{"formula": "Sb4SeS5", "sg": "Cm, monoclinic", "xc": "PBE+D3(BJ)", "ΔE_mix vs. R-3m Sb2S3 and R-3m Sb2Se3 [meV per atom]": -3.001}